Simulation summary

With transition-state theory on ωB97M-V//r2SCAN+rVV10, we obtain for the reaction SiCl2(g) + H* → SiHCl2* (insertion in a surface bond) at a surface Si atom on H-covered (0001) surface of 4H-SiC (0.98 nm² cell) (remark: not checked against measurements) a log₁₀ of the rate of crossing the barrier from the gas, per free site, in s⁻¹, at p = 1 Torr and T = 1100 °C of -0.8, a log₁₀ of the rate of crossing the barrier from the gas, per free site, in s⁻¹, at p = 1 Torr and T = 1350 °C of -0.4 and a log₁₀ of the rate of crossing the barrier from the gas, per free site, in s⁻¹, at p = 1 Torr and T = 1600 °C of 0.0.
Calculations on the reaction W(C2H4)Br* → W(C2H4)* + Br* on W(110) with r2SCAN+rVV10//rev-vdW-DF2 (remark: this method puts whole depositions too far uphill) yield a reaction energy E_rxn, non-interacting separate adsorbates of 0.27 eV.
With ωB97M-V/SMD//B3LYP-D4, we obtain for the aqueous oxidation of the Si-Ge bond of SiH2(GeH3)-GeH3 (a cluster model of SiGe) by H2O2 with HF (3 further explicit waters, etchant at 1 mol/L, its parts already together, one-step oxidation) (remark: this method missed its lab check; the change with temperature is unreliable; ωB97M-V's barriers for Ge and SiGe are far above those from measured etch rates) a free energy of activation ΔG_act (80 °C, max. rise from reactants or any prior minimum) of 142.7 kJ/mol and a log10 k (Eyring, per bond, k in s⁻¹, 80 °C, 1 M preassociated etchant) of -8.2.
With r2SCAN+rVV10, we obtain for a freestanding ZrO2 membrane with (011) faces and 8 cation layers, derived from the polar oIII polymorph (Pca2_1) (polar axis c, with 2 H2O taken up on each face and 1 × (H⁺ taken off on the positive face and H⁺ added on the negative face) per 38 Å² cell) (remark: not checked against measurements) a vertical distance from cation layer 7 to cation layer 8, counted from the surface with positive bound charge of 1.712 angstrom.
With DFT (r2SCAN), we obtain for GaAs (F-43m) with Se on 3.7% of the As sites (8.1×10²⁰ cm⁻³) (periodic array of neutral dopants, at the undoped r2SCAN lattice, no spin-orbit coupling) (remark: not checked against measurements) a host-core-aligned shift of the valence band maximum (VBM) with doping of -0.078 eV, a Bloch character retained by the valence band edge of 98 %, a Se contribution to the valence band maximum of 1.7 %, a dopant-induced CB edge shift (host-core reference) of -0.137 eV, an unfolded spectral weight of the conduction band minimum of 89 % and a proportion of the CBM wavefunction residing on Se of 3.7 %.
With transition-state theory on r2SCAN+rVV10, we obtain for H2O adsorbed on a full inhibitor layer of trimethoxy(propyl)silane (bound by Si(nPr)(OMe)3 → SiC6H15O3* + ½ H2; 1.9 per nm²) on bare Ru(0001) slab (1.57 nm² cell) (remark: this method missed its lab check on layers' densities and losses) a log10 of the rate coefficient for molecular desorption in s⁻¹ at 150 °C of 12.6.
With DFT (r2SCAN), we obtain for an In atom (bonded to 5 O at 2.07 to 2.24 Å) in low-density amorphous InGaZnO4 (4.75 g/cm³) (defect-free, quenched sample 7) (remark: such values missed their lab check, which had only other elements; a learned potential made the glass) a C_Q(¹¹⁵In) of -102 MHz and an asymmetry parameter of the nuclear quadrupole interaction of 0.82.
Calculations on an isolated slab with 4 metal-atom layers built from bulk P21/c HfO2 in the (001) orientation (with 2 × (O replaced by 2 F) on each face per 26 Å² cell) with one-shot HSE06 on r2SCAN+rVV10 orbitals and geometries (remark: not checked against measurements; the k-mesh can miss a band edge) yield a bulk-referenced electron affinity (average of the two surfaces) of 4.49 eV.
Calculations on the aqueous conversion of [MoO2(PO4)(OH)(H2O)]²⁻ (distorted octahedral, singlet, ligand bound by 2 phosphoryl O) to [MoO3(HPO4)(H2O)]²⁻ (octahedral, singlet, ligand bound by 2 phosphoryl O, protonated at phosphoryl O) (balanced by liquid water; ligand, in any protonation state: phosphate) with PBE0-D3(BJ)/SMD//B3LYP-D4 with no outer waters (remark: not checked against measurements) yield a standard-state Gibbs free energy change (25 °C) of 3.7 kJ/mol.
With PBEsol ΔSCF on r2SCAN+rVV10 geometries, we obtain for a C atom (bonded to H and 2 C, and to Rh of the surface; one of 2 alike) of intact adsorbed pyrrole on Rh(111) (clean surface) (coverage 1.01 per nm²) (remark: not checked against measurements) a core-level C 1s binding-energy shift (relative to C bonded to H and 2 C in gaseous pyrrole, after adding the adsorbate-free surface's work function) of -0.13 eV.
Calculations on layered hexagonal (held flat) Al0.75Sc0.25N with Lu on 2.08% of the cation sites (stress-free, one quasi-random Al35Sc12LuN48 cell) with r2SCAN+rVV10 yield a mean q_B(Al) of 2.51 e, a mean q_B(Sc) of 1.88 e, a mean q_B(Lu) of 1.91 e and a mean q_B(N) of -2.34 e.
Calculations on the V_Ge defect in rutile GeO2 (charge 0, spin 1, about Cs symmetry) with r2SCAN on HSE06 geometries (remark: a lower, rearranged state exists; the state is in doubt; the ground state is unsure) yield a total germanium spin population of 0.02 electrons and a total oxygen spin population of 1.98 electrons.
Calculations on the reaction GaCl2* + F* + SiCl4(g) → GaCl3* + SiFCl3(g) at a top Ga atom (originally bonded to 5 F) on GaF3(01-12) (5-fold-coordinated site) (2.01 nm² cell) with ωB97M-V//r2SCAN+rVV10 (remark: not checked against measurements; a state may be metastable) yield a reaction energy ΔE for taking up the ligand of 0.15 eV.
Calculations on an O atom (neighbours Zn at 1.99 Å (which has 4 O), In at 2.14 Å (5 O), In at 2.30 Å (5 O), In at 2.39 Å (4 O); 2.97 Å from the defect) at an O vacancy (charge 0; the missing O was bonded to 3 In and 1 Zn; nearest metals Zn at 1.5 Å, In at 2.0 Å, In at 2.4 Å, In at 2.7 Å and In at 3.4 Å) in amorphous In-Ga-Zn-O (In:Ga:Zn = 3:1:2) (1 eV broadening, energy scale calibrated to ZnO's measured peak) with LAK with a full core hole on r2SCAN geometries (remark: such values missed their lab check; a learned potential made the glass; includes a lasting rearrangement of the glass) yield an O K-edge absorption onset at a cross section of 0.25 Mb of 530.88 eV, a normalized first moment of the O K-edge XAS spectrum over 528–548 eV of 538.12 eV and an O K-edge absorption peak energy (single peak) of 536.7 eV.
With PBE0-D3(BJ)//ωB97X-D3(BJ), we obtain for the gas-phase dissociation MoCpMe(CO)3 → MoCpMe(CO)2 + CO (remark: not checked against measurements) a bond dissociation energy D_0 of 1.76 eV.
Calculations on the gas-phase protolysis Nb((CH3)3CN)(N(CH3)2)3 + HCl → Nb((CH3)3CN)(N(CH3)2)2Cl + HN(CH3)2 with collision theory for hard spheres 5 Å across (remark: not checked against measurements; no saddle was found, and the real rate may be far lower) yield a log10 of an upper limit on the rate constant (cm³ molecule⁻¹ s⁻¹) at 100 °C in the high-pressure limit of -9.4, a log10 of an upper limit on the rate constant (cm³ molecule⁻¹ s⁻¹) at 200 °C in the high-pressure limit of -9.4, a log10 of an upper limit on the rate constant (cm³ molecule⁻¹ s⁻¹) at 300 °C in the high-pressure limit of -9.3 and a log10 of an upper limit on the rate constant (cm³ molecule⁻¹ s⁻¹) at 400 °C in the high-pressure limit of -9.3.
With r2SCAN+rVV10, we obtain for a surface C atom (bonded to 3 H, and to B of the adsorbate; 2.0 Å below the adsorbate-free surface's top heavy atom) beside reacted BF3 (split into CH3BF2 (with CH3 from the slab, with no bond to the surface) and F (on Si)) on amorphous SiO2 with 4.1 Si-CH3 groups/nm² (coverage 0.69 per nm²) (remark: one small patch, and a learned potential made the glass; other products may be lower) a d_C-H of 1.09 angstrom and a r(C_surf–B_ads) of 1.55 angstrom.
Calculations on the aqueous cleavage of the Si-N bond of SiF3-N(SiH3)2 (a cluster model of silicon nitride) by water (helped by NH4⁺) (3 further explicit waters, etchant at 1 mol/L, associative path) with PBE0-D3(BJ)/SMD//B3LYP-D4 (remark: this method missed its lab check) yield a ΔG_TS4 relative to the sum of the isolated reactants (Si-N scission, T = 25 °C) of 24.0 kJ/mol and a relative Gibbs energy of the post-reaction complex (25 °C, separated reactants as zero) of -14.9 kJ/mol.
With ωB97M-V//ωB97X-D3(BJ), we obtain for gaseous MoF4(NHtBu) (name: (tert-butylamido)tetrafluoromolybdenum) (remark: not checked against measurements) an EA_adiab of 2.54 eV.
Calculations on the reaction Cl* + H* → HCl(g) (recombinative desorption) at the two atoms of one dimer (Ge-Cl and Ge-H) on Ge0.875Sn0.125(001) 2×1 surface with spectator H adatoms away from the reaction site, its in-plane lattice fixed to that of Ge (−1.9% strain) (2.56 nm² cell) with RPBE//r2SCAN+rVV10 (remark: r2SCAN+rVV10 missed its lab check on barriers; one random arrangement of the alloy) yield an activation energy barrier (E_a) of 1.49 eV, a ΔE‡_rev (adsorbed products) of 0.09 eV and a max(E_j − E_i) over all states i and later states j of the reaction path, including the desorbed state of 1.49 eV.
With LAK on r2SCAN geometries, we obtain for an O atom (neighbours Ga at 1.88 Å (which has 5 O), Ga at 1.94 Å (5 O), Ga at 1.96 Å (5 O); 2.52 Å from the defect) at interstitial H (charge -1; as H on metal; nearest metals Ga at 1.6 Å, Ga at 2.1 Å, Ga at 2.8 Å, Ga at 2.8 Å and Ga at 3.5 Å) in amorphous-phase Ga2O3 (remark: such values missed their lab check; a learned potential made the glass; usually not the lowest form at this charge) a ¹⁷O quadrupolar coupling constant C_Q of 3.95 MHz and an asymmetry parameter of the nuclear quadrupole interaction of 0.42.
With r2SCAN+rVV10, we obtain for methanol adsorbed on clean GaAs(110) (coverage 0.74 per nm², intact) an E_def,surf of 0.12 eV, a molecular deformation energy on adsorption of 0.03 eV, an adsorbate-surface interaction energy E_int at the adsorbed geometry of -1.19 eV, a change in nonlocal dispersion energy on adsorption of -0.17 eV, a ΔE_ZPE on adsorption of 0.05 eV and an ω_max of the adsorbate (harmonic) of 3430 cm-1.
Calculations on a Zn atom (bonded to 4 O; 3.82 Å from the defect) at interstitial H (charge -1; as H on metal; nearest metals Zn at 1.7 Å, Zn at 1.7 Å, Zn at 2.7 Å, In at 2.9 Å and Zn at 3.0 Å) in amorphous In-Ga-Zn oxide (In:Ga:Zn = 1:1:2) with DFT (r2SCAN) (remark: such values missed their lab check; a learned potential made the glass; usually not the lowest form at this charge) yield a ⁶⁷Zn quadrupole coupling constant (C_Q) of 17.6 MHz and an asymmetry parameter of the nuclear quadrupole interaction of 0.78.
With r2SCAN-D4//PBE0-D3(BJ), we obtain for the gas-phase reaction In(OiPr)3 → InH(OiPr)2 + Me2CO (remark: not checked against measurements) a one-step activation enthalpy at 298 K of 107.1 kJ/mol.
With PBE0-D3(BJ)//ωB97X-D3(BJ), we obtain for gaseous Zr(NEt2)2 (name: bis(diethylamido)zirconium) (remark: not checked against measurements) a first VDE of the corresponding monoanion of 0.32 eV.
Calculations on anatase TiO2 with 3 Sn for Ti in 8 formula units (one quasi-random cell, stress-free, space group P2, the ideal anatase cell's axes a ≤ b, single domain at 0 K and fixed strain) with DFT (PBEsol) (remark: the same calculation in r2SCAN+rVV10 missed its lab check) yield an average static dielectric constant of 39.9, an a-axis static dielectric constant of 50.7, a b-axis static dielectric constant of 50.7 and a static k value in the c direction of 18.3.
With r2SCAN+rVV10, we obtain for polar orthorhombic (Pca21) Hf0.5Zr0.5O2 with Sc on 12.5% of the cation sites and compensating vacancies on 3.12% of the O sites ((001) film at -2% biaxial strain, one quasi-random Hf14Zr14Sc4O62 cell, single domain, axis 1 the long one and 3 along the polarization as counted from fluorite) (remark: not checked against measurements; the polar phase is strongly distorted; functionals disagree widely) a piezoelectric modulus d33,f of a laterally clamped film along the surface normal of 2.14 pm/V.
Calculations on the gas-phase reaction MoF3 → MoF2 + F with ωB97M(2)//PBE0-D3(BJ) yield a reaction enthalpy for bond cleavage at 298 K of 527.7 kJ/mol.
With PBEsol on rescaled r2SCAN geometries, we obtain for N migration by the interstitial mechanism in IrSi (Pnma) (remark: not checked against measurements; reaching this path from the most stable site may cost more) an E_m along [010] (no ZPE) of 1.12 eV and a migration energy E_m along [010] including r2SCAN ZPE of 1.08 eV.
With HSE06-D3(BJ)//r2SCAN+rVV10, we obtain for the reaction MoOF3* + H2 → MoHOF2* + HF on a-TiO2 (4.1 OH/nm²) bearing O-MoOF3* from O-H* + MoOF4 → O-MoOF3* + HF (1.46 nm² cell) (remark: not checked against measurements; one patch of a glass that a learned potential made) an E_TS relative to the separated reactants of 1.17 eV, an energy of the adsorbed products relative to the separated reactants of 0.55 eV, an energy of the separated products relative to the separated reactants of 1.07 eV and an energy of desorption of the volatile product of 0.52 eV.
Calculations on the H⁻ + GeH(NH2)2⁺ ion-pair channel of gas-phase GeH2(NH2)2 under electron impact with ωB97M-V//ωB97X-D3(BJ) (remark: not checked against measurements) yield a thermodynamic threshold energy at 0 K of 8.90 eV.
Calculations on bare, smooth C49-ZrSi2 (110) facet ending in a silicon layer (cut with its top layer 0.52 Å above the next (Zr) layer, primitive surface cell) with DFT (r2SCAN) yield a top interlayer relaxation Δd_12 (negative = contraction) of -10.0 %.